Computed values

the gas-phase ion-pair dissociation e⁻ + AlCl(PH3) → Al(PH3)⁺ + Cl⁻ + e⁻ was studied in B2GP-PLYP-D3(BJ)//ωB97X-D3(BJ) (remark: not checked against measurements), where its thermochemical threshold at 0 K equals 6.76 eV.
A C atom (in C2H3O2; bonded to 3 H and C) of reacted acetic acid (split into C2H3O2 (on Al) and H (on O)) on bare α-Al2O3(0001) (coverage 0.73 per nm²) was studied in r2SCAN ΔSCF on r2SCAN+rVV10 geometries (remark: other products may be lower), where its C 1s core ionization energy (relative to the vacuum level of the surface with no adsorbate, calibrated using one experimental peak) equals 290.67 eV.
SiH3Cl adsorbed on Si(100)-(2×1), with one OH and one H on each dimer, and every OH on the same side of the row (coverage 0.85 per nm², intact) was studied in r2SCAN+rVV10, where its surface deformation energy equals 0.04 eV, its deformation energy of the adsorbate equals 0.02 eV, its interaction energy of the strained adsorbate and surface in the distortion/interaction analysis equals -0.46 eV, its nonlocal dispersion contribution to the adsorption energy equals -0.20 eV, its ZPE change on adsorption equals 0.04 eV and its highest harmonic wavenumber of the adsorbate equals 2276 cm⁻¹.
A hydroxyl's O at interstitial H (charge +1) in a-In–Ga–Zn–O with cation ratio In:Ga:Zn = 1:1:4 was studied in LAK on r2SCAN geometries (remark: such values missed their lab check; a learned potential made the glass; some sites include a lasting rearrangement of the glass), where its size of the quadrupole coupling C_Q of ¹⁷O (mean over the 3 sites where it's bonded to 3 Zn) equals 5.22 MHz.
trimethyl(pyrrolidino)silane adsorbed on 4H-SiC(0001), with one OH on each top Si atom (adsorbed as the whole molecule, 1.02 per square nanometre) was studied in ωB97M-V//r2SCAN+rVV10 (remark: not checked against measurements; an idealized termination), where its E_ads (negative for stable adsorption) equals -0.76 eV.
Within a mean-field microkinetic model on RPBE//rev-vdW-DF2 (worse than guessing on published processes), thermal ALD of RuSi with RuCl4 as the first precursor and SiH2I2 as the co-reactant on the Ru/Si-terminated (110) face of CsCl-structured RuSi (doses: 10 Pa for 2 s then 100 Pa for 10 s, with 5 s purges) (remark: this model missed its lab check; growth from the precursor alone may be false; some by-products' volatility is assumed; self-limited growth, off the film's composition; the amount may depend on the film's assumed reach) is found to have a net Ru deposition per ALD cycle at 200 °C of 3.2 atoms/nm², a net Si deposition per ALD cycle at 200 °C of 4.8 atoms/nm², a net Ru deposition per ALD cycle at 300 °C of 4.7 atoms/nm², a net Si deposition per ALD cycle at 300 °C of 7.1 atoms/nm², a net Ru deposition per ALD cycle at 400 °C of 7.1 atoms/nm² and a net Si deposition per ALD cycle at 400 °C of 11 atoms/nm².
the gas-phase dissociative ionization e⁻ + Ru(EtCp)Et → RuEt + EtCp⁺ + 2 e⁻ was studied in PBE0-D3(BJ)//ωB97X-D3(BJ) (remark: not checked against measurements; a species has a lower, rearranged form; a ground state's spin is unsure), where its thermochemical threshold at 0 K equals 11.90 eV.
dissociative ionization of gaseous AlH2(OH) by electron impact to give AlH2 + OH⁺ + 2 e⁻ was studied in r2SCAN-D4//ωB97X-D3(BJ) (remark: not checked against measurements), where its thermochemical threshold at 0 K equals 18.33 eV.
the reaction IrO3* → IrO2* + O* on Ir(111) was studied in harmonic transition-state theory on optB88-vdW//rev-vdW-DF2 (remark: the same calculation in rev-vdW-DF2 missed its lab check on barriers), where its log10 of the rate constant of the forward reaction in s⁻¹ at 200 °C equals 9.4, its log10 of the rate constant of the forward reaction in s⁻¹ at 300 °C equals 9.9, its log10 of the rate constant of the forward reaction in s⁻¹ at 400 °C equals 10.3 and its log₁₀(k_−1/s⁻¹), reverse step, per site with θ = 1 for each reacting adsorbate, T = 300 °C equals 2.7.
the reaction Ru(dmbd)* → Ru* + dmbd* on Ru(10-11) (dmbd: 2,3-dimethylbutadiene) was studied in rev-vdW-DF2 (remark: an earlier saddle may be higher), where its length of the breaking Ru-C bond in the transition state equals 2.87 Å, its rigid-slab imaginary frequency at the first-order saddle point, given as a positive number equals 58 cm⁻¹, its net QTAIM charge on the adsorbate in the transition state equals -0.45 e and its zero-point energy correction to the forward activation energy equals -0.01 eV.
the gas-phase dissociation SnMeEt⁺ → SnEt + CH3⁺ was studied in ωB97M-V//ωB97X-D3(BJ) (remark: not checked against measurements), where its dissociation energy (T = 0 K) equals 4.62 eV.
Within ωB97X-D3(BJ), the transition state of the gas-phase silylation Mo(CH2CHCH2)Cp(CO)2 + SiH4 → Mo(CH2CHCH2)(SiH3)(CO)2 + CpH (S = 0 pathway) is found to have an incipient H–C bond distance of 1.60 Å and a Mayer bond order of the forming H-C bond of 0.34.
The (201) face of scandium monosilicide (ScSi) in Cmcm, orthorhombic (axes: 4.0 × 9.9 × 3.7 Å) was studied in optB88-vdW//rev-vdW-DF2 (remark: not checked against measurements), where its E_surf equals 1.74 J m⁻².
Within ωB97M-V//ωB97X-D3(BJ), gaseous ReF3 (name: rhenium trifluoride) is found to have a ground-state 2S + 1 value of 3.
a wurtzite-phase AlN (0001) layer between two grounded Ti-terminated TiN (111) contacts (16-cation-layer monodomain film, abrupt interfaces, NaCl-type TiN strained to match) was studied in PBEsol on r2SCAN+rVV10 geometries (remark: the same calculation in HSE06 missed its lab check; sensitive to spin), where its n-type SBH (polarization away from the interface) equals 1.82 eV, its n-type Schottky barrier with polarisation pointing towards the interface equals 2.09 eV, its hole Schottky barrier height with polarization pointing away from the interface equals 2.41 eV and its hole Schottky barrier height with polarization pointing toward the interface equals 2.13 eV.
An O atom (bonded to 2 In, 1 Ga and 1 Zn; 2.84 Å from the defect) at interstitial H (charge +1; as a hydroxyl; nearest metals Zn at 2.5 Å, Zn at 2.5 Å, In at 2.8 Å, In at 2.8 Å and Ga at 2.9 Å) in InGaZnO4 (amorphous, low density, 5.24 g/cm³) was studied in HSE06 on r2SCAN geometries (remark: such values missed their lab check; a learned potential made the glass; includes a lasting rearrangement of the glass), where its ¹⁷O quadrupolar coupling constant C_Q equals 2.17 MHz.
Mn substituting for Mo in molybdenite (molybdenum disulphide) in P6_3/mmc, hexagonal was studied in DD-RSH-CAM (remark: less sure for a partly filled d or f shell; a charge may not be stable; this method missed its lab check), where its charge-state transition level (1+/0) referenced to the VBM equals 0.18 eV, its charge-state transition level (1+/0) under the CBM equals 1.29 eV, its charge-state transition level (0/1−) referenced to the VBM equals 0.25 eV and its charge-state transition level (0/1−) under the CBM equals 1.21 eV.
a single Cu adatom on monolayer h-BN was studied in rev-vdW-DF2 (remark: the same calculation in r2SCAN+rVV10 missed its lab check on metal adatoms), where its adsorption energy relative to the free atom (negative = bound) equals -0.360 eV.
Within HSE06 on r2SCAN+rVV10 geometries, arsenic-doped 2H-MoSe2 (P63/mmc) at a doping level of 6.7×10²⁰ atoms/cm³ (2.08% Se-site substitution) (layered crystal in bulk form, neutral dopant superlattice, r2SCAN+rVV10 cell parameters of the undoped host, SOC excluded) (remark: this method missed its lab check; the sampled k-points may miss some valleys) is found to have an optical mass m_opt with the acceptors replaced by host atoms and jellium at the same hole count of 0.884 m_e and an unscreened plasmon energy of the undoped host at matched hole density in a homogeneous neutralizing background of 1.02 eV.
lanthana (La2O3) in P-3m1, trigonal (A-type structure, in tension along [10-10], other stresses relaxed) was studied in r2SCAN, where its ε_trans along [-12-10] at ε_axial = +15% equals -6.8 %, its ε_trans along [-12-10] at ε_axial = +17.5% equals -7.4 %, its ε_trans along [-12-10] at ε_axial = +20% equals -7.9 %, its ε_trans along [-12-10] at ε_axial = +22.5% equals -8.0 %, its ε_trans along [-12-10] at ε_axial = +24% equals -7.9 % and its ε_trans along [-12-10] at ε_axial = +25% equals -7.8 %.
the TiI4/TiSi2(021) adsorption system (C49 phase, Si outermost layer, axes ordered a < c < b) was studied in detailed balance with unit sticking on optB88-vdW//rev-vdW-DF2 (remark: the same calculation in rev-vdW-DF2 missed its lab check on binding energies; the surface itself rearranges), where its desorption rate constant at 200 °C, log10(k/s⁻¹) equals -1.8, its desorption rate constant at 300 °C, log10(k/s⁻¹) equals 1.6 and its desorption rate constant at 400 °C, log10(k/s⁻¹) equals 3.9.
One He atom in non-crystalline SiCN hydrogenated to 39 at.% H (cell formula Si36N22C28H54) (energetically preferred site in one glass model, centered 2.82 Å from the nearest atom of the unperturbed network, closest approach He–H at 2.82 Å, guest at rest) was studied in r2SCAN+rVV10 (remark: the glass is a bond-switching model), where its q_Bader(He) equals -0.01 e, its Δr_max of the host atoms equals 0.02 Å and its deformation energy of the glass equals 0.00 eV.
Within PBE0-D3(BJ), gaseous MgCpPh is found to have a shortest Mg–C bond distance between the central atom and a ligand of 2.076 Å, a maximum Mg-C distance between the central atom and its ligands of 2.317 Å, a q_IAO of the central Mg of 1.57 e and a Q_Bader of the central Mg of 1.63 e.
w-Al0.75Sc0.25N:Y with Y at 12.5% of cation sites (zero pressure, single Al30Sc12Y6N48 SQS realization, lowest switching path found with all atoms free to move independently, 48 f.u.) was studied in r2SCAN+rVV10 (remark: not checked against measurements), where its transition-state energy for polarization switching, relative to the initial polar state equals 51.6 meV per formula unit.
Within r2SCAN with HSE06 band edges, interstitial Mo in B-Ta2O5 in C2/c (remark: a lower state may be missing; a further charge may be stable) is found to have a q_max (stable charge states) of 6 e and a minimum stable charge state of 0.00 e.
Interstitial H in platinum (Pt) in Fm-3m, cubic (preferred site, H chemical potential from H2(g)) was studied in RPBE on rescaled r2SCAN geometries (remark: run without spin, though r2SCAN would give the crystal moments), where its solution energy without ZPE correction equals 0.63 eV and its E_sol incl. r2SCAN ZPE equals 0.68 eV.
Heusler ScPd2Sn in Fm-3m, cubic (geometry optimized at the r²SCAN level) was studied in LAK, where its vF (Fermi-surface average) equals 5.76 ×10⁵ m/s.
Al(Me-amd)(C2H5)2 adsorbed on Al/Co-terminated CoAl(110) (Me-amd: N,N'-dimethylacetamidinate) was studied in rev-vdW-DF2 (remark: this method missed its lab check on binding energies), where its harmonic ΔG_ads at 200 °C, 10 Pa equals -0.24 eV, its harmonic ΔG_ads at 300 °C, 10 Pa equals 0.11 eV and its harmonic ΔG_ads at 400 °C, 10 Pa equals 0.46 eV.
Within LDA on PBEsol geometries, randomly distributed Si vacancies in platinum silicide (PtSi) in Pnma, orthorhombic (12.0 defects per 100 lattice sites, i.e. 24% of the Si sublattice) (remark: the perfect host distorts too; a cell changed shape, which a film might not allow) is found to have a g(EF), electronic density of states per atom at the Fermi level of 0.32 states/(eV atom).
the aqueous cleavage of the Si-Si bond of Si(OH)F-Si on an edge of a ten-atom cage cut from silicon and capped with H, as on a (100) face (a cluster model of silicon) by OH⁻ (3 further explicit waters, etchant at 1 mol/L, associative path) was studied in ωB97M-V/SMD//B3LYP-D4 (remark: this method missed its lab check), where its Eel(reactant complex) − Eel(separated reactants) equals -98.6 kJ mol⁻¹, its electronic energy of TS1 (Si–O bond formation and H transfer) relative to the separated reactants equals -44.0 kJ mol⁻¹, its electronic energy of INT1 (adduct) relative to the isolated reactants equals -111.8 kJ mol⁻¹, its electronic energy at the second saddle point (breaking Si···Si bond) with the separated reactants taken as zero equals -99.1 kJ mol⁻¹, its INT2 electronic energy relative to infinitely separated reactants (bond broken, new substituent on the central atom) equals -118.4 kJ mol⁻¹ and its ΔE(TS3, H transfer) relative to isolated reactants equals -91.2 kJ mol⁻¹.
the gas-phase reaction AlH(CH3)Cl → AlCl + CH4 was studied in ωB97M-V//PBE0-D3(BJ) in PySCF (remark: not checked against measurements), where its reaction enthalpy ΔrH at T = 298 K equals 53.6 kJ mol⁻¹.
Rh(111) with adsorbed P2 was studied in rev-vdW-DF2 (remark: this method missed its lab check; a pose with a barely broken bond is lower; some starts fell apart, so it may be short-lived), where its formation energy referenced to gas-phase PH3 and H2 equals -3.57 eV.